Simulation summary

[r2SCAN meta-GGA] amorphous In-Ga-Zn oxide (In:Ga:Zn = 5:1:6), O atom (bonded to 1 In and 3 Zn; 2.73 Å from the defect) at an O vacancy holding two H (charge 0; as two H on metals; the missing O was bonded to 4 Zn; nearest metals Zn at 1.9 Å, Zn at 1.9 Å, Zn at 1.9 Å, Zn at 2.2 Å and Ga at 3.5 Å) (remark: not checked against measurements; a learned potential made the glass; with the core hole its sign may differ): initial-state contribution to the O 1s binding energy shift from the average over O atoms in the defect-free film = 0.11 eV, initial-state O 1s core-level binding energy shift relative to the same atom in the defect-free structure = -0.31 eV
[r2SCAN meta-GGA] amorphous ternary oxide containing indium and gallium in a mole ratio of 1 to 1, O atom (bonded to 1 In and 2 Ga; 2.65 Å from the defect) at interstitial H (charge +1; as a hydroxyl; nearest metals In at 2.5 Å, Ga at 2.5 Å, Ga at 2.7 Å, Ga at 3.1 Å and Ga at 3.1 Å) (remark: not checked against measurements; a learned potential made the glass; includes a lasting rearrangement of the glass; without the cell's charged background, about 0.2 eV higher per unit of positive charge; with the core hole its sign may differ): initial-state contribution to the O 1s binding energy shift from the average over O atoms in the defect-free film = 0.25 eV, initial-state O 1s core-level binding energy shift relative to the same atom in the defect-free structure = 0.01 eV
[r2SCAN meta-GGA] non-crystalline In2O3, O atom (of a hydroxyl; neighbours In at 2.20 Å (which has 6 O), In at 2.26 Å (3 O), In at 2.44 Å (6 O); H at 0.973 Å; 0.97 Å from the defect) at interstitial H (charge -1; as a hydroxyl; nearest metals In at 2.6 Å, In at 2.7 Å, In at 2.8 Å, In at 3.5 Å and In at 3.6 Å) (remark: not checked against measurements; a learned potential made the glass; the structure isn't a minimum in HSE06; it may ionize in a larger cell; metals trap two of the electrons, and in HSE06 such forms are almost never as stable as charge +1; includes a lasting rearrangement of the glass; without the cell's charged background, about 0.2 eV higher per unit of positive charge; with the core hole its sign may differ): initial-state contribution to the O 1s binding energy shift from the average over O atoms in the defect-free film = 1.30 eV, initial-state O 1s core-level binding energy shift relative to the same atom in the defect-free structure = 2.00 eV
[r2SCAN meta-GGA] a-In–Ga–Zn–O with cation ratio In:Ga:Zn = 3:2:1, O atom (bonded to 3 In and 1 Ga; 2.98 Å from the defect) at an O vacancy (charge +2; the missing O was bonded to 3 In and 1 Ga; nearest metals In at 2.3 Å, In at 2.4 Å, Ga at 2.4 Å, In at 2.5 Å and Ga at 3.7 Å) (remark: not checked against measurements; a learned potential made the glass; without the cell's charged background, about 0.2 eV higher per unit of positive charge; with the core hole its sign may differ): initial-state contribution to the O 1s binding energy shift from the average over O atoms in the defect-free film = 0.72 eV, initial-state O 1s core-level binding energy shift relative to the same atom in the defect-free structure = 0.55 eV
[r2SCAN meta-GGA] amorphous ternary oxide containing indium and gallium in a mole ratio of 3 to 1, O atom (neighbours Ga at 1.96 Å (which has 4 O), In at 2.07 Å (5 O), In at 2.08 Å (5 O); 3.62 Å from the defect) at interstitial H (charge -1; as H on metal; nearest metals Ga at 1.7 Å, In at 2.3 Å, Ga at 2.9 Å, Ga at 3.2 Å and In at 3.3 Å) (remark: not checked against measurements; a learned potential made the glass; usually not the lowest form at this charge; without the cell's charged background, about 0.2 eV higher per unit of positive charge; with the core hole its sign may differ): initial-state contribution to the O 1s binding energy shift from the average over O atoms in the defect-free film = -0.64 eV, initial-state O 1s core-level binding energy shift relative to the same atom in the defect-free structure = -0.64 eV
[r2SCAN meta-GGA] low-density amorphous structure of InGaZnO4 at 4.75 grams per cubic centimetre, O atom (bonded to 2 Ga and 1 Zn; 3.04 Å from the defect) at interstitial H (charge -1; as a hydroxyl; nearest metals Zn at 2.6 Å, Zn at 2.7 Å, In at 3.0 Å, Ga at 3.5 Å and In at 3.8 Å) (remark: not checked against measurements; a learned potential made the glass; the structure isn't a minimum in HSE06; metals trap two of the electrons, and in HSE06 such forms are almost never as stable as charge +1; includes a lasting rearrangement of the glass; without the cell's charged background, about 0.2 eV higher per unit of positive charge; with the core hole its sign may differ): initial-state contribution to the O 1s binding energy shift from the average over O atoms in the defect-free film = 0.04 eV, initial-state O 1s core-level binding energy shift relative to the same atom in the defect-free structure = 0.02 eV
[r2SCAN meta-GGA] amorphous ternary oxide containing indium and zinc in a mole ratio of 1 to 5, O atom (bonded to 4 Zn; 3.47 Å from the defect) at interstitial H (charge -1; as H on metal; nearest metals Zn at 1.6 Å, Zn at 1.7 Å, Zn at 2.9 Å, Zn at 3.2 Å and Zn at 3.2 Å) (remark: not checked against measurements; a learned potential made the glass; usually not the lowest form at this charge; includes a lasting rearrangement of the glass; without the cell's charged background, about 0.2 eV higher per unit of positive charge; with the core hole its sign may differ): initial-state contribution to the O 1s binding energy shift from the average over O atoms in the defect-free film = 0.16 eV, initial-state O 1s core-level binding energy shift relative to the same atom in the defect-free structure = 0.04 eV
[r2SCAN meta-GGA] a-In–Ga–Zn–O with cation ratio In:Ga:Zn = 2:1:3, O atom (bonded to 2 In, 1 Ga and 1 Zn; 3.05 Å from the defect) at an O vacancy (charge +2; the missing O was bonded to 2 In and 1 Zn; nearest metals Zn at 2.4 Å, Zn at 2.6 Å, In at 2.7 Å, In at 3.0 Å and In at 3.1 Å) (remark: not checked against measurements; a learned potential made the glass; without the cell's charged background, about 0.2 eV higher per unit of positive charge; with the core hole its sign may differ): initial-state contribution to the O 1s binding energy shift from the average over O atoms in the defect-free film = 0.58 eV, initial-state O 1s core-level binding energy shift relative to the same atom in the defect-free structure = 0.15 eV
[r2SCAN meta-GGA] amorphous ternary oxide containing gallium and zinc in a mole ratio of 5 to 1, O atom (bonded to 2 Ga and 1 Zn; 3.47 Å from the defect) at interstitial H (charge +1; as a hydroxyl; nearest metals Ga at 2.4 Å, Ga at 2.4 Å, Ga at 2.6 Å, Zn at 2.7 Å and Zn at 3.1 Å) (remark: not checked against measurements; a learned potential made the glass; without the cell's charged background, about 0.2 eV higher per unit of positive charge; with the core hole its sign may differ): initial-state contribution to the O 1s binding energy shift from the average over O atoms in the defect-free film = 0.40 eV, initial-state O 1s core-level binding energy shift relative to the same atom in the defect-free structure = -0.07 eV
[r2SCAN meta-GGA] amorphous ternary oxide containing indium and gallium in a mole ratio of 2 to 1, O atom (bonded to 2 In and 1 Ga; 3.35 Å from the defect) at two interstitial H from a split H2 (charge 0; as one H on metal and a hydroxyl; the metals nearest to either H are In at 1.8 Å, Ga at 2.6 Å, In at 2.7 Å, In at 2.7 Å and In at 2.8 Å) (remark: not checked against measurements; a learned potential made the glass; with the core hole its sign may differ): initial-state contribution to the O 1s binding energy shift from the average over O atoms in the defect-free film = -0.06 eV, initial-state O 1s core-level binding energy shift relative to the same atom in the defect-free structure = 0.01 eV
[r2SCAN meta-GGA] amorphous In-Ga-Zn oxide (In:Ga:Zn = 1:4:1), O atom (bonded to 2 Ga and 1 Zn; 2.81 Å from the defect) at interstitial H (charge +1; as a hydroxyl; nearest metals Ga at 2.3 Å, Ga at 2.4 Å, Ga at 2.7 Å, Ga at 3.0 Å and Ga at 3.0 Å) (remark: not checked against measurements; a learned potential made the glass; without the cell's charged background, about 0.2 eV higher per unit of positive charge; with the core hole its sign may differ): initial-state contribution to the O 1s binding energy shift from the average over O atoms in the defect-free film = -0.16 eV, initial-state O 1s core-level binding energy shift relative to the same atom in the defect-free structure = 0.16 eV
[r2SCAN meta-GGA] amorphous ternary oxide containing indium and zinc in a mole ratio of 1 to 3, O atom (bonded to 4 Zn; 3.55 Å from the defect) at an O vacancy (charge +2; the missing O was bonded to 1 In and 3 Zn; nearest metals Zn at 2.3 Å, Zn at 2.3 Å, Zn at 2.5 Å, In at 2.5 Å and Zn at 3.1 Å) (remark: not checked against measurements; a learned potential made the glass; includes a lasting rearrangement of the glass; without the cell's charged background, about 0.2 eV higher per unit of positive charge; with the core hole its sign may differ): initial-state contribution to the O 1s binding energy shift from the average over O atoms in the defect-free film = 0.40 eV, initial-state O 1s core-level binding energy shift relative to the same atom in the defect-free structure = 0.19 eV
[r2SCAN meta-GGA] a-In–Ga–Zn–O with cation ratio In:Ga:Zn = 2:3:1, O atom (bonded to 1 In, 1 Ga and 1 Zn; 3.51 Å from the defect) at interstitial H (charge -1; as a hydroxyl; nearest metals Zn at 2.3 Å, Ga at 2.5 Å, In at 2.7 Å, In at 3.0 Å and Ga at 3.1 Å) (remark: not checked against measurements; a learned potential made the glass; it may ionize in a larger cell; metals trap two of the electrons, and in HSE06 such forms are almost never as stable as charge +1; includes a lasting rearrangement of the glass; without the cell's charged background, about 0.2 eV higher per unit of positive charge; with the core hole its sign may differ): initial-state contribution to the O 1s binding energy shift from the average over O atoms in the defect-free film = -0.56 eV, initial-state O 1s core-level binding energy shift relative to the same atom in the defect-free structure = -0.02 eV
[r2SCAN meta-GGA] amorphous ternary oxide containing gallium and zinc in a mole ratio of 1 to 5, O atom (bonded to 2 Ga and 1 Zn; 2.95 Å from the defect) at an O vacancy holding one H (charge +1; as H on metal; the missing O was bonded to 2 Ga and 1 Zn; nearest metals Ga at 1.7 Å, Zn at 2.0 Å, Ga at 2.9 Å, Zn at 3.1 Å and Ga at 3.4 Å) (remark: not checked against measurements; a learned potential made the glass; without the cell's charged background, about 0.2 eV higher per unit of positive charge; with the core hole its sign may differ): initial-state contribution to the O 1s binding energy shift from the average over O atoms in the defect-free film = 0.67 eV, initial-state O 1s core-level binding energy shift relative to the same atom in the defect-free structure = 0.35 eV
[r2SCAN meta-GGA] amorphous ternary oxide containing indium and zinc in a mole ratio of 5 to 1, O atom (bonded to 2 In and 2 Zn; 2.82 Å from the defect) at an O vacancy (charge 0; the missing O was bonded to 3 In and 1 Zn; nearest metals In at 2.1 Å, Zn at 2.1 Å, In at 2.1 Å, In at 2.4 Å and In at 3.8 Å) (remark: not checked against measurements; a learned potential made the glass; it may ionize in a larger cell; with the core hole its sign may differ): initial-state contribution to the O 1s binding energy shift from the average over O atoms in the defect-free film = 0.04 eV, initial-state O 1s core-level binding energy shift relative to the same atom in the defect-free structure = 0.43 eV
[r2SCAN meta-GGA] amorphous In-Ga oxide (In:Ga = 1:2), O atom (bonded to 2 In and 1 Ga; 2.06 Å from the defect) at interstitial H (charge -1; as a hydroxyl; nearest metals Ga at 2.5 Å, Ga at 2.6 Å, In at 2.9 Å, In at 3.1 Å and Ga at 3.3 Å) (remark: not checked against measurements; a learned potential made the glass; it may ionize in a larger cell; metals trap two of the electrons, and in HSE06 such forms are almost never as stable as charge +1; without the cell's charged background, about 0.2 eV higher per unit of positive charge; with the core hole its sign may differ): initial-state contribution to the O 1s binding energy shift from the average over O atoms in the defect-free film = 0.14 eV, initial-state O 1s core-level binding energy shift relative to the same atom in the defect-free structure = 0.29 eV